Simulation summary

formula & symmetry & case & method & result & experimental value \\
\hline
β-WB & - & - & r2SCAN meta-GGA & room-temperature resistivity 13.0 μΩ cm & resistivity 25 μΩ cm (β, orthorhombic Bf CrB-type) \\
InTc$_{2}$Hf$_{3}$ & P4/mmm & - & r2SCAN meta-GGA & ΔH$_{f}$ -0.52 eV/atom & - \\
InSb$_{2}$Te & P4/mmm & - & r²SCAN+rVV10, with independent particles & film extinction coefficient at 248 nm 1.93; film RI at 248 nm 0.96 & - \\
ordered Hg$_{0.5}$Zn$_{0.5}$Te$_{0.75}$S$_{0.25}$ & C2 & - & r²SCAN+rVV10 & net magnetization 0.00 μB/atom & - \\
SnF$_{3}$ & Fm$\bar{3}$m & - & HSE06 hybrid DFT & computed E$_{gap}$ 4.32 eV & - \\
CoCa$_{4}$O$_{6}$ & R$\bar{3}$c & - & r²SCAN+U & ΔH$_{f}$ -2.68 eV/atom & - \\
AgHoS$_{2}$ & P4$_{3}$2$_{1}$2 & - & r²SCANh, of the electrons alone, at long wavelengths & birefringence δ 0.079; refr. index 2.483 & - \\
Cu4O3 & I41/amd & - & r²SCAN+U & ΔH$_{f}$ -0.71 eV/atom & - \\
Al2TeO6 & P42/mnm & - & HSE06 hybrid DFT & computed E$_{gap}$ 4.23 eV & - \\
Fe$_{3}$S & I$\bar{4}$ & - & r2SCAN meta-GGA & mean atomic volume 12.3 Å^3/atom & - \\
Bi$_{2}$Si$_{3}$O$_{9}$ & P6$_{3}$/m & - & r²SCAN+rVV10 & net magnetization 0.00 μB/atom & - \\
ordered GaTe$_{0.75}$S$_{0.25}$ & P6$_{3}$mc & - & r²SCAN+rVV10 with the gap of HSE06, with independent particles & highest principal refractive index n$_{max}$ (1550 nm) 3.01 & - \\
Bi$_{2}$Mg & C2/m & - & G₀W₀@r²SCAN & G0W0 electron lifetime at 2 eV 8.6 fs; electron λ$_{inel}$ (2 eV, G₀W₀) 6.6 nm; electron λ$_{inel}$ (5 eV, G₀W₀) 1.68 nm; τ$_{h}$ at 2 eV (G₀W₀) 6.0 fs; G0W0 hole inelastic mean free path at 2 eV 4.5 nm & - \\
Ag2S3 & C2/c & (111) surface & r2SCAN meta-GGA & surface energy σ 0.22 J/m2 & - \\
Cd$_{2}$MgSe$_{3}$ & Imm2 & - & Boltzmann equation in r²SCAN+rVV10 & relative coherence contribution to the lattice thermal conductivity at 300 K (BTE, r2SCAN) 1.63 %; κ$_{L}$,max/κ$_{L}$,min at 300 K (r2SCAN, BTE) 1.33; minimum over directions of the lattice thermal conductivity κ$_{l}$ at 300 K from r2SCAN Boltzmann transport 4.22 W m-1 K-1; ⟨Γ/ω⟩ (phonon BTE, r2SCAN, 300 K) 1.76 %; direction-averaged lattice thermal conductivity κ$_{L}$ at 300 K from dispersion-corrected r2SCAN 4.93 W m-1 K-1 & - \\
(012) MoNb$_{2}$Ti$_{3}$ surface & P2$_{1}$/m & - & r2SCAN meta-GGA & surface energy σ 2.31 J/m2 & - \\